Computed values

InAl5N5As in P3m1, neutral Al vacancy (site 4 of 5), 36-atom cell, from the pure elements; HSE06 (remark: doubtful: it includes the strain energy of another functional's geometry); formation energy E_f 3.68 eV
iridium germanide IrGe2 in C2/m, neutral antisite iridium on the germanium sublattice (5-fold site), 36-site supercell, μ_Ge at the Ge-rich limit; PET-MAD-S 1.6 (machine-learned potential); formation energy E_f 1.79 eV
BiSb2Te4 in R-3m, neutral missing bismuth atom, 28-atom supercell, referenced to the pure elements; HSE06+D3(BJ) (remark: doubtful: it includes the strain energy of another functional's geometry); formation energy E_f -0.37 eV
Pd2AgCuIn in R3m, neutral Ag vacancy, 35-atom cell, from the pure elements; PBEsol; formation energy E_f 1.47 eV
Ga6NP2As3 in C2, neutral As-on-P antisite (site 2 of 2), 36-atom cell, from the pure elements; r²SCAN (remark: doubtful: it includes the strain energy of another functional's geometry); formation energy E_f 0.31 eV
gold vanadium selenide Au3VSe4 in P-43m, neutral missing vanadium atom, 32-atom supercell, referenced to the pure elements; HSE06 (remark: doubtful: it includes the strain energy of another functional's geometry); formation energy E_f 4.68 eV
α-UO3 in P-3m1, neutral He interstitial, 36-atom cell, O-rich; r²SCAN (remark: doubtful: it includes the strain energy of another functional's geometry); formation energy E_f 0.83 eV
La-Sc-Ni compound LaScNi10 in Pmmm, neutral carbon in an interstitial position, 24-atom supercell, referenced to the pure elements; PBEsol; formation energy E_f 1.13 eV